DFT results

- WPt2Ni2 in C2/m, neutral nickel vacancy (VNi), 30-site supercell, all Δμ = 0 relative to the elemental phases: r²SCAN+rVV10 ΔEf 1.61 eV
- K2Sb2SeTe3 in P1, neutral interstitial hydrogen atom (H_i), 32-site supercell, all Δμ = 0 relative to the elemental phases: PET-OMat-S (machine-learned potential) ΔEf 0.74 eV
- NpSbSe in P4/nmm, neutral N interstitial, 24-atom cell, from the pure elements: DFT-LDA (remark: doubtful: it includes the strain energy of another functional's geometry) ΔEf 0.31 eV
- In2TeSe in P3m1, neutral indium vacancy (VIn) (site 3 of 4), 32-site supercell, all Δμ = 0 relative to the elemental phases: DFT-LDA (remark: doubtful: it includes the strain energy of another functional's geometry) ΔEf 2.01 eV
- Fe2Co5Si in Pbam, neutral Si-on-Fe antisite, 32-atom cell, from the pure elements: GGA-PBEsol ΔEf -1.62 eV
- InGa3P3As in Pm, neutral antisite phosphorus on the indium sublattice (PIn), 32-site supercell, all Δμ = 0 relative to the elemental phases: HSE (remark: doubtful: it includes the strain energy of another functional's geometry) ΔEf 2.43 eV
- Co8NiB2Si4 in I-42m, neutral B vacancy, 30-atom cell, from the pure elements: SevenNet-l3i5 (machine-learned potential) ΔEf 1.40 eV
- In3Se2S2 in R3m, neutral In interstitial, 28-atom cell, from the pure elements: SevenNet-0 (machine-learned potential) ΔEf 0.51 eV
- Hf2ZrN4 in Cmcm, neutral nitrogen vacancy (VN) (next to 3 Hf and 2 Zr), 42-site supercell, all Δμ = 0 relative to the elemental phases: HSE (remark: doubtful: it includes the strain energy of another functional's geometry) ΔEf 3.01 eV
- Zr3Pd4Sb4 in I-42m, neutral antimony vacancy (VSb) (site 1 of 2), 33-site supercell, all Δμ = 0 relative to the elemental phases: GGA-PBEsol ΔEf 4.61 eV
- In3Al3P2As4 in C222, neutral aluminum vacancy (VAl) (next to 4 As), 24-site supercell, all Δμ = 0 relative to the elemental phases: GGA-PBEsol ΔEf 3.66 eV
- TiPtS4 in P-3m1, neutral Ti-on-Pt antisite, 36-atom cell, from the pure elements: r²SCAN+rVV10 ΔEf -2.69 eV
- ZrTiSi2Se2 in P4mm, neutral Se-on-Si antisite, 24-atom cell, from the pure elements: LAK (remark: doubtful: it includes the strain energy of another functional's geometry) ΔEf 0.82 eV
- Ga4AlP4As in I-4, neutral interstitial fluorine atom (F_i), 30-site supercell, all Δμ = 0 relative to the elemental phases: HSE (remark: doubtful: it includes the strain energy of another functional's geometry) ΔEf -0.64 eV
- TiAu2Ga in P4/mmm, neutral Au vacancy, 32-atom cell, from the pure elements: GGA-PBEsol ΔEf 1.15 eV
- Hf3ZrC3N in Cm, neutral nitrogen vacancy (VN) (next to 3 Hf and 3 Zr), 48-site supercell, all Δμ = 0 relative to the elemental phases: GGA-PBEsol (remark: doubtful: it relaxed to a cell whose proportions differ from the given one's by over 8%) ΔEf 3.16 eV
- Sc6MnAs2 in P-62m, neutral interstitial hydrogen atom (H_i), 27-site supercell, all Δμ = 0 relative to the elemental phases: GGA-PBEsol ΔEf -0.79 eV
- CsAuCdSe2 in C2/m, neutral Cd vacancy, 30-atom cell, from the pure elements: HSE (remark: doubtful: it includes the strain energy of another functional's geometry) ΔEf 3.60 eV
- YbAl3B4O12 in R32, neutral Al vacancy, 40-atom cell, from the pure elements: GGA-PBEsol ΔEf 13.44 eV
- NiAu4Ag in P4/mmm, neutral gold vacancy (VAu) (next to 4 Ag and 8 Au), 24-site supercell, all Δμ = 0 relative to the elemental phases: r²SCAN+rVV10 ΔEf 0.86 eV
- AgInSeO5 in C2/c, neutral In vacancy, 32-atom cell, from the pure elements: GGA-PBEsol (remark: doubtful) ΔEf 6.12 eV
- Y2Pd4Ga3Ge in P-4m2, neutral antisite palladium on the gallium sublattice (PdGa) (4-fold site), 30-site supercell, all Δμ = 0 relative to the elemental phases: HSE (remark: doubtful: it includes the strain energy of another functional's geometry) ΔEf 0.35 eV
- GaAl6P6As in R3m, neutral Al vacancy (site 3 of 6), 42-atom cell, from the pure elements: SevenNet-l3i5 (machine-learned potential) ΔEf 3.89 eV
- GeSi2 in P63/mmc, neutral silicon vacancy (VSi) (next to 4 Si), supercell of 36 atoms, under silicon-rich conditions: GGA-PBEsol ΔEf 3.14 eV